O at the Σ3 (111)[1-10] symmetric tilt grain boundary of bcc W (substitutional at a W site 1.4 Å from the GB plane, one solute per 0.70 nm²) was studied in r2SCAN meta-GGA (remark: this method missed its lab check; the solute relaxes over 1 Å off that site), where its solute trapping energy relative to an interstitial site in bulk W, negative if trapped equals -1.78 eV.
Vacancy-mediated Cu diffusion in TaSi2 (tantalum disilicide) (P6222, No. 180) (on the Ta sublattice, in a pair with one Ta vacancy) was studied in optB86b-vdW on r²SCAN geometries (remark: the same calculation in r2SCAN missed its lab check; an upper bound), where its activation energy of diffusion at a fixed vacancy concentration equals 5.04 eV.
The reaction PH2C(CH3)3(g) → PHC(CH3)3* + H* (dissociative adsorption; PHC(CH3)3 goes to the Ga atom and H to the As atom) at a threefold atom at the trench's edge and the dimer atom that it bears (bare Ga and bare As) on clean GaAs(001)-β2(2×4) (A = 2.55 nm² per surface cell) was studied in ωB97M-V//r²SCAN+rVV10 (remark: r2SCAN+rVV10 missed its lab check on barriers), where its barrier height referenced to the adsorbed state equals 1.63 eV, its relative energy of the transition state (zero = separated reactants) equals 0.24 eV and its E_a,rev equals 1.03 eV.
Within r²SCAN+rVV10, wurtzite Al0.67Sc0.33N carrying Be on the cation sublattice at 2.08% site occupancy and O on the anion sublattice at 2.08% site occupancy (fully relaxed, single Al31Sc16BeN47O SQS) (remark: this method missed its lab check) is found to have a kt2 (electromechanical coupling) of 21.9 %.
Within r²SCAN+rVV10, an S atom (bonded to 3 Cu of the surface) of reacted COS (split into CO (on Cu) and S (on Cu)) on adsorbate-free Cu(111) (adsorption density 1.14 nm⁻²) (remark: other products may be lower) is found to have a distance from S to the nearest surface Cu atom of 2.20 Å, a longest adsorbate–surface S–Cu bond of 2.22 Å and a height above the topmost non-hydrogen atom of the adsorbate-free surface of 1.7 Å.
CH3CH2CH2CH2* → CH3CH2CHCH2* + H* on Ru(0001) was studied in optB88-vdW//rev-vdW-DF2 (remark: the same calculation in rev-vdW-DF2 missed its lab check), where its transition-state energy relative to the adsorbed reactant equals 0.23 eV.
Within LAK on r²SCAN geometries, a Zn atom (bonded to 4 O; 3.67 Å from the defect) at an O vacancy (charge 0; the missing O was bonded to 2 In and 1 Zn; nearest metals Zn at 1.7 Å, In at 1.7 Å, In at 2.1 Å, In at 3.2 Å and In at 3.4 Å) in amorphous ternary oxide containing indium and zinc in a mole ratio of 1 to 1 (remark: such values missed their lab check; a learned potential made the glass) is found to have a ⁶⁷Zn NMR quadrupolar coupling parameter C_Q of -23.4 MHz.
H in an interstitial position (H_i) in Nb2N (niobium subnitride) (P-31m, No. 162) (most favorable position, H surrounded by 6 Nb and 2 N atoms) was studied in r2SCAN meta-GGA (remark: rough, from a coarse k-mesh), where its relaxation volume equals 0.8 Å³.